Simulation summary

vdW-DF-cx gives Zn3SeTe2 (P3m1) a harmonic average of the effective mass of holes over crystal directions of 0.191 m_e. LAK predicts that Ba3BeN2S (P4/mmm, No. 123) has a harmonic average of the effective mass of holes over crystal directions of 0.836 m_e. r2SCAN meta-GGA gives BaBrCa2I5 (Cm, No. 8) (remark: doubtful) a harmonic average of the effective mass of holes over crystal directions of 1.525 m_e. r2SCAN meta-GGA predicts that CaNO2Sb (Ima2, No. 46) has a harmonic average of the effective mass of holes over crystal directions of 1.560 m_e. DFT (PBEsol) gives AgAlSTe (I2_12_12_1, No. 24) a harmonic average of the effective mass of holes over crystal directions of 0.472 m_e. DFT (PBEsol) gives Zn3Se2Te (P3m1) a harmonic average of the effective mass of holes over crystal directions of 0.233 m_e, an isotropic shear modulus μ (Hill approximation) of 26.14 GPa, an E_Hill of 68.26 GPa, a C11 of 95.23 GPa and a C12 of 43.52 GPa. r2SCAN+SOC predicts that Rb3Se4V (I-43m, No. 217) has a harmonic average of the effective mass of holes over crystal directions of 1.177 m_e. DFT (PBEsol) gives Hg2MgS3 (Cc, No. 9) a harmonic average of the effective mass of holes over crystal directions of 0.248 m_e, an isotropic shear modulus μ (Hill approximation) of 16.32 GPa, an E_Hill of 44.81 GPa, a Poisson's ratio (Voigt–Reuss–Hill average) of 0.373 and a v_L (polycrystal) of 3.686 km s⁻¹. rVV10 predicts that HgSSeTe (C2/m, No. 12) (remark: doubtful: the gap is so narrow that the bands may be inverted) has a harmonic average of the effective mass of holes over crystal directions of 0.445 m_e. DFT (PBEsol) predicts that CaF6KSc (P-6, No. 174) (remark: doubtful) has a harmonic average of the effective mass of holes over crystal directions of 5.576 m_e. DFT-LDA predicts that Br6CsGeSb (P312, No. 149) (remark: doubtful) has a harmonic average of the effective mass of holes over crystal directions of 5.072 m_e. mTASK predicts that AlInN5Sc3 (I4mm, No. 107) (remark: doubtful) has a harmonic average of the effective mass of holes over crystal directions of 0.384 m_e.